First-principles data

formula & space group & case & theory & remark & result \\
\hline
HgCd$_{2}$Te$_{3}$ & Cc & interstitial Al atom & r2SCAN+rVV10, against HSE06's band edges & - & defect's deepest level, from the nearer band edge 0.14 eV \\
C$_{2}$N$_{2}$SeS$_{2}$ & Pnma & P dopant on a S site & r2SCAN+rVV10, against HSE06's band edges & - & defect's deepest level, from the nearer band edge 1.00 eV; defect's donor level, below the conduction-band bottom 2.19 eV; dopant acceptor level above the valence-band top 2.16 eV \\
CuCd$_{2}$GaTe$_{4}$ & I$\bar{4}$2m & Na dopant on a Cd site & r2SCAN, against HSE06's band edges & - & defect's deepest level, from the nearer band edge 0.08 eV; dopant acceptor level above the valence-band top 0.08 eV \\
2H-WS$_{2}$ & P6$_{3}$/mmc & Nb dopant on a W site & a hydrogen-like model (on r2SCAN+rVV10's band mass) & a hydrogen-like estimate & defect's deepest level, from the nearer band edge 0.09 eV; Nb's acceptor level above the valence-band top 0.09 eV \\
InTa$_{7}$O$_{19}$ & P$\bar{6}$c2 & interstitial Mg atom & r2SCAN, against HSE06's band edges & - & defect's deepest level, from the nearer band edge 0.53 eV \\
Bi$_{3}$(Se$_{2}$O$_{5}$)(SeO$_{3}$)$_{3}$F & P2$_{1}$ & As dopant on a Se site & r2SCAN, against HSE06's band edges & - & defect's deepest level, from the nearer band edge 2.05 eV; dopant acceptor level above the valence-band top 2.05 eV \\
ZrSnO$_{4}$ & Cmmm & interstitial Al atom & r2SCAN, against HSE06's band edges & - & defect's deepest level, from the nearer band edge 0.17 eV \\
ZnAl2GeN4 & I-42m & interstitial Al & r2SCAN, against HSE06's band edges & - & defect's deepest level, from the nearer band edge 1.42 eV \\